Formula & System & Functional & Remark & Quadrupole coupling C_Q of ⁶⁷Zn [MHz] & Field-gradient asymmetry η \\
\hline
In-Zn-O in the amorphous phase (In:Zn at. ratio 1:2) & Zn atom (bonded to 4 O at 1.96 to 2.05 Å), sample 3, generated by quenching, no defect introduced & DFT-r2SCAN & such values missed their lab check; a learned potential made the glass & 11.7 & 0.45 \\